{"compound": "trigonal Li2AgAl3Te6", "space_group": "P31m", "method": "GGA-PBEsol", "speed of sound (longitudinal, polycrystalline) [km/s]": 3.504, "polycrystalline transverse sound velocity [km/s]": 1.687, "Debye temperature (elastic) [K]": 190.3}
{"compound": "cubic MgPt6Pd", "space_group": "Fm-3m", "method": "LDA", "speed of sound (longitudinal, polycrystalline) [km/s]": 4.494, "polycrystalline transverse sound velocity [km/s]": 2.127, "Debye temperature (elastic) [K]": 291.1}
{"compound": "cubic Mg2Sc6N", "space_group": "Fm-3m", "method": "PET-OMAD-S (machine-learned potential)", "speed of sound (longitudinal, polycrystalline) [km/s]": 5.930, "polycrystalline transverse sound velocity [km/s]": 3.361, "Debye temperature (elastic) [K]": 406.2}
{"compound": "cubic CrMnCoSi", "space_group": "F-43m", "method": "SevenNet-0 (machine-learned potential)", "speed of sound (longitudinal, polycrystalline) [km/s]": 5.678, "polycrystalline transverse sound velocity [km/s]": 2.343, "Debye temperature (elastic) [K]": 352.0}
{"compound": "Mg2Cd2Zn2Te5Se", "space_group": "C2", "method": "GGA-PBEsol", "speed of sound (longitudinal, polycrystalline) [km/s]": 3.564, "polycrystalline transverse sound velocity [km/s]": 1.756, "Debye temperature (elastic) [K]": 187.8}
{"compound": "cubic MgTiCu4", "space_group": "F-43m", "method": "SevenNet-l3i5 (machine-learned potential)", "speed of sound (longitudinal, polycrystalline) [km/s]": 5.242, "polycrystalline transverse sound velocity [km/s]": 2.638, "Debye temperature (elastic) [K]": 366.7}
{"compound": "YTl2BiSe3S", "space_group": "Pm", "method": "GGA-PBEsol", "speed of sound (longitudinal, polycrystalline) [km/s]": 3.245, "polycrystalline transverse sound velocity [km/s]": 1.815, "Debye temperature (elastic) [K]": 198.7}
{"compound": "orthorhombic Zr2CuB2", "space_group": "Cmmm", "method": "GGA-PBEsol", "speed of sound (longitudinal, polycrystalline) [km/s]": 6.548, "polycrystalline transverse sound velocity [km/s]": 3.706, "Debye temperature (elastic) [K]": 523.5}
{"compound": "trigonal Li3LuSc2Te6", "space_group": "P-31m", "method": "GGA-PBEsol", "speed of sound (longitudinal, polycrystalline) [km/s]": 3.570, "polycrystalline transverse sound velocity [km/s]": 2.153, "Debye temperature (elastic) [K]": 241.6}
{"compound": "orthorhombic Al3GaAsSb3", "space_group": "Pmm2", "method": "PET-MAD-S 1.6 (machine-learned potential)", "speed of sound (longitudinal, polycrystalline) [km/s]": 4.548, "polycrystalline transverse sound velocity [km/s]": 2.615, "Debye temperature (elastic) [K]": 285.8}
{"compound": "cubic Mg6Al2N", "space_group": "Fm-3m", "method": "PET-OMAD-S (machine-learned potential)", "speed of sound (longitudinal, polycrystalline) [km/s]": 6.588, "polycrystalline transverse sound velocity [km/s]": 3.765, "Debye temperature (elastic) [K]": 474.3}
{"compound": "monoclinic Ca4LaY3Zn4", "space_group": "Cm", "method": "GGA-PBEsol", "remark": "doubtful: it relaxed to a cell whose proportions differ from the given one's by over 8%", "speed of sound (longitudinal, polycrystalline) [km/s]": 3.963, "polycrystalline transverse sound velocity [km/s]": 2.324, "Debye temperature (elastic) [K]": 254.4}